Calculated properties

When lanthanum rhodium boride (La2Rh6B) in No. 225 is calculated with r2SCAN, the occupation n_5d per La atom is 2.3, the occupied La 5d band center relative to the Fermi level is -2.64 eV, the occupation n_4f per La atom is 0.3, the occupied La 4f band center relative to the Fermi level is -1.87 eV, the occupation n_4d per Rh atom is 8.2 and the occupied Rh 4d band center relative to the Fermi level is -2.23 eV.
We ran r2SCAN on Co3Ir intermetallic in No. 221 and found that its occupation n_3d per Co atom is 7.6, its occupied Co 3d band center relative to the Fermi level is -2.98 eV, its occupation n_5d per Ir atom is 8.2 and its occupied Ir 5d band center relative to the Fermi level is -3.43 eV.
We ran r2SCAN+U on K2CoCr4O14·2H2O in No. 2 and found that its occupation n_3p per K atom is 6.0, its barycentre of the filled part of the K 3p band referenced to the valence band edge E_v is -11.29 eV, its occupation n_3d per Co atom is 7.1, its barycentre of the filled part of the Co 3d band referenced to the valence band edge E_v is -2.31 eV, its occupation n_3d per Cr atom is 3.9 and its barycentre of the filled part of the Cr 3d band referenced to the valence band edge E_v is -4.27 eV.
When rubidium platinum telluride (Rb2Pt3Te4) in No. 69 is calculated with r2SCAN+rVV10, the occupation n_5p per Te atom is 4.4 and the barycentre of the filled part of the Te 5p band referenced to the valence band edge E_v is -3.25 eV.